Computed values

- polar o-phase (Pca21) Hf₀.₅Zr₀.₅O₂ (101) film with 8 layers of metal ions and vacuum on both sides, polar axis: c, ordering: alternate Hf and Zr planes, cell area: 37 Å², adsorbed per face: 2 H₂O/cell, positive-to-negative face transfer: 1 H⁺/cell: r²SCAN+rVV10 (remark: not checked against measurements) cation interlayer relaxation Δd_7,8 vs. bulk (counted from the P+ surface) -2.7 %
- polar o-phase (Pca21) ZrO₂ (011) film with 8 layers of metal ions and vacuum on both sides, polar axis along c, clean surfaces, labeled by the as-cut polarization: r²SCAN+rVV10 (remark: this method missed its lab check; the film left that phase as it relaxed, and what it became depends on the search) cation interlayer relaxation Δd_7,8 vs. bulk (counted from the P+ surface) -36.8 %
- polar o-phase (Pca21) HfO₂ (101) film with 8 layers of metal ions and vacuum on both sides, polar c axis, 3 NH substituting for O per face in a 36 Å² surface cell: r²SCAN+rVV10 (remark: not checked against measurements; it may have no barrier to the lower form; only metastable) cation interlayer relaxation Δd_7,8 vs. bulk (counted from the P+ surface) -11.7 %
- freestanding (100)-oriented film of rocksalt MgO (Fm-3m, 8 cation layers thick), 2×2 slab, coverage of 2 HCl per 35 Å² on each face: r²SCAN+rVV10 (remark: not checked against measurements; sensitive to the arrangement of H) bulk-referenced out-of-plane strain between cation planes 7 and 8 (labeled from the higher-vacuum-level side) 2.6 %